Within rev-vdW-DF2, the Co_Mo+O_S complex, two substituents on neighbouring sites, in isolated free-standing monolayer 2H-MoS2 (remark: not checked against measurements) is found to have an association energy (neutral defects, positive means attraction) of 0.34 eV.